First-principles data

Formula & Symmetry & System & Functional & Remark & Result \\
\hline
TaW2Mo & P2/m & - & DFT-PBEsol & - & E_form -0.08 eV/atom \\
Tl2ZnSnS4 & C2/m & - & MACE-MPA-0 (machine-learned potential) & without LO-TO splitting & highest phonon wavenumber at q = 0 (without LO–TO splitting) 278 cm⁻¹ \\
A15 Mo3Pt & Pm-3n & -1% biaxial strain in the (111) plane & PET-MAD-S 1.6 (machine-learned potential) & - & ΔE vs. the undeformed cell 2.591 meV/atom; average in-plane stress (tensile positive) -2.610 GPa \\
GaAl2P2As & Imm2 & - & DFT-PBEsol & doubtful & effective mass of electrons 0.33 m_0 \\
TaPbS2 & P63/mmc & -2.4% biaxial strain in the (0001) plane & DFT-PBE & - & volume 21.3 Å³/atom \\
HfSnS4 & - & 2D slab & PW91 & - & EA 6.32 eV \\
AsSbSTe2 & - & 2D slab & PBE+SOC & - & ionisation energy 4.88 eV \\
Pb7GeO8 & Cm & on the lattice of Sn7GeO8 & DFT (LDA) & - & mh* (harmonic average over directions) 2.716 m_0 \\
CoRu & R-3m & on the lattice of CoFe & DFT-r2SCAN & - & magnetization M 0.63 Bohr magnetons per atom \\
Ca2AuAgSb4 & P-4m2 & - & PET-OMat-S (machine-learned potential) & - & C11 84.12 GPa; C12 29.82 GPa; C13 34.87 GPa; C33 63.62 GPa; C44 -33.58 GPa \\
D019 Ti3Al & - & +3.6% shear strain between [0001] and [1-100] & MEAM (force field) & - & ΔE vs. the undeformed cell 3.108 meV/atom; shear stress σs 1.623 GPa \\
LuMnGe & Pnma & - & DFT-PBE & - & volume 18.3 Å³/atom \\
LaFeAl2O6 & R32 & - & MACE-MPA-0 (machine-learned potential) & not the ground state & min. optical phonon freq. at Γ (imag. as negative) -207.6 cm⁻¹ \\
Hf2W2CN3 & P-6m2 & - & DFT-PBEsol & - & density 14.86 g/cm³; ⟨dNN⟩ 2.220 Å; cell length a 2.957 Å; lattice constant c 11.50 Å; mean distance d_avg of the 6 nearest atoms from the W site 2.206 Å \\
YSc4InN6 & C2/m & +2.4% biaxial strain in the (001) plane, other dimensions held & DFT-PBEsol & doubtful & effective mass of electrons 0.33 m_0 \\
Li2NbSbO6 & R3 & - & DFT-PBEsol & - & density 4.792 g/cm³; ⟨dNN⟩ 1.976 Å; cell length a 5.230 Å; lattice constant c 14.24 Å; mean distance d_avg of the 6 nearest atoms from the Sb site 2.010 Å \\